DFT results

- MgGeTe2 [R-3m, rhombohedral]: WC directional harmonic mean hole mass ⟨1/mh*⟩⁻¹ 0.642 m_0
- Cd4Mg3Se2Te5 [R3m, rhombohedral]: GGA-PBEsol directional harmonic mean hole mass ⟨1/mh*⟩⁻¹ 0.287 m_0, Voigt–Reuss–Hill shear modulus 13.48 GPa, isotropic Young's modulus in the Voigt–Reuss–Hill (VRH) scheme 36.46 GPa, elastic stiffness constant C11 63.33 GPa, elastic stiffness constant C12 32.11 GPa
- KBaSb [F-43m, cubic]: AM05 (remark: doubtful) directional harmonic mean hole mass ⟨1/mh*⟩⁻¹ 1.115 m_0
- AgIn3Ga2S4Se4 [P-4]: r²SCAN directional harmonic mean hole mass ⟨1/mh*⟩⁻¹ 0.913 m_0, highest phonon frequency at q = 0 for the cell used in the calculation 335.4 1/cm, ΔE_mix vs. P-42m AgIn5S4Se4 and P-42m AgGa5S4Se4 1.825 meV atom⁻¹
- In4S2TeSe3 [P1, triclinic]: GGA-PBEsol (remark: doubtful) directional harmonic mean hole mass ⟨1/mh*⟩⁻¹ 0.346 m_0
- YGaO3 [R-3c, rhombohedral]: MS0 (remark: doubtful) directional harmonic mean hole mass ⟨1/mh*⟩⁻¹ 1.649 m_0
- MgSnF6 (magnesium hexafluorostannate) [Fm-3m, cubic]: LDA (VWN) (remark: doubtful) directional harmonic mean hole mass ⟨1/mh*⟩⁻¹ 2.729 m_0
- CsNO2 (cesium nitrite) [Cm, monoclinic]: r²SCAN (remark: doubtful) directional harmonic mean hole mass ⟨1/mh*⟩⁻¹ 3.609 m_0
- KAlH2 [Cmcm, orthorhombic]: r²SCAN (remark: doubtful) directional harmonic mean hole mass ⟨1/mh*⟩⁻¹ 0.339 m_0
- ordered Ba0.5Sr0.5O2 [Pmmm, orthorhombic], superlattice period 1 + 1: mBEEF (remark: doubtful) directional harmonic mean hole mass ⟨1/mh*⟩⁻¹ 1.173 m_0
- Ni2SnO4 [Fd-3m]: r2SCAN+rVV10 (remark: not the ground state) directional harmonic mean hole mass ⟨1/mh*⟩⁻¹ 2.014 m_0, largest local spin magnetic moment μ_spin 1.671 Bohr magnetons
- Ag2Al2S3Te [C2, monoclinic]: HSE06 (remark: doubtful) directional harmonic mean hole mass ⟨1/mh*⟩⁻¹ 1.200 m_0
- SnPb4Se4Te [R3m, rhombohedral]: optB86b-vdW (remark: doubtful: the gap is so narrow that the bands may be inverted) directional harmonic mean hole mass ⟨1/mh*⟩⁻¹ 0.096 m_0
- CsAgSe [P6_3/mmc, hexagonal]: GGA-PBEsol (remark: doubtful: the gap is so narrow that the bands may be inverted) directional harmonic mean hole mass ⟨1/mh*⟩⁻¹ 0.089 m_0
- Cs4TlF5 [I4, tetragonal]: r²SCAN directional harmonic mean hole mass ⟨1/mh*⟩⁻¹ 2.429 m_0
- RbHg2InSe4 [I222, orthorhombic]: vdW-DF3-opt2 directional harmonic mean hole mass ⟨1/mh*⟩⁻¹ 1.328 m_0
- K2NaTlI4 [P2/m, monoclinic]: r²SCAN directional harmonic mean hole mass ⟨1/mh*⟩⁻¹ 1.336 m_0
- Rb5H4Cl [Immm, orthorhombic]: SOGGA (remark: doubtful) directional harmonic mean hole mass ⟨1/mh*⟩⁻¹ 1.448 m_0
- KAgF2 [P63/mmc]: r²SCAN directional harmonic mean hole mass ⟨1/mh*⟩⁻¹ 5.680 m_0
- Cd2PbS2Te [I-4m2, tetragonal]: GGA-PBEsol (remark: doubtful) directional harmonic mean hole mass ⟨1/mh*⟩⁻¹ 1.057 m_0
- KNa2MgH5 [Immm, orthorhombic]: TASK directional harmonic mean hole mass ⟨1/mh*⟩⁻¹ 1.268 m_0
- CdSnS3 [R-3, rhombohedral]: r2SCAN+D3(BJ) directional harmonic mean hole mass ⟨1/mh*⟩⁻¹ 0.806 m_0
- Cs2KAg3C6 [C2/m, monoclinic]: r2SCAN+rVV10 directional harmonic mean hole mass ⟨1/mh*⟩⁻¹ 0.996 m_0
- Na2LiInBrCl5 [P1, triclinic]: GGA-PBEsol (remark: doubtful) directional harmonic mean hole mass ⟨1/mh*⟩⁻¹ 3.932 m_0
- CsMg2Cd2As3 [P4mm, tetragonal]: AK13 directional harmonic mean hole mass ⟨1/mh*⟩⁻¹ 0.733 m_0
- CaSnI4 [C2/m]: LDA directional harmonic mean hole mass ⟨1/mh*⟩⁻¹ 0.641 m_0, Voigt–Reuss–Hill shear modulus 8.82 GPa, isotropic Young's modulus in the Voigt–Reuss–Hill (VRH) scheme 22.57 GPa, ν_VRH 0.279
- NaLiGa2S4 [I-4, tetragonal]: r²SCAN directional harmonic mean hole mass ⟨1/mh*⟩⁻¹ 0.715 m_0
- CaMgTl2Br5Cl [P1, triclinic]: r²SCAN (remark: doubtful) directional harmonic mean hole mass ⟨1/mh*⟩⁻¹ 1.599 m_0
- In4Si3GeO14 [R-3m, rhombohedral]: r2SCAN+D3(BJ)-ATM directional harmonic mean hole mass ⟨1/mh*⟩⁻¹ 3.028 m_0, highest phonon frequency at q = 0 for the cell used in the calculation 866.3 1/cm, ΔE_mix vs. Fd-3m In2Si2O7 and Fd-3m In2Ge2O7 -1.908 meV atom⁻¹
- RbNa2P [Fm-3m, cubic]: GGA-PBEsol directional harmonic mean hole mass ⟨1/mh*⟩⁻¹ 0.272 m_0, Voigt–Reuss–Hill shear modulus 10.80 GPa, isotropic Young's modulus in the Voigt–Reuss–Hill (VRH) scheme 28.16 GPa, elastic stiffness constant C11 43.59 GPa, elastic stiffness constant C12 14.11 GPa
- Ca2MgTeO6 [C2/m, monoclinic]: r²SCAN (remark: doubtful) directional harmonic mean hole mass ⟨1/mh*⟩⁻¹ 1.785 m_0
- ordered TlI0.5Cl0.5 [Amm2, orthorhombic]: optB88-vdW directional harmonic mean hole mass ⟨1/mh*⟩⁻¹ 0.377 m_0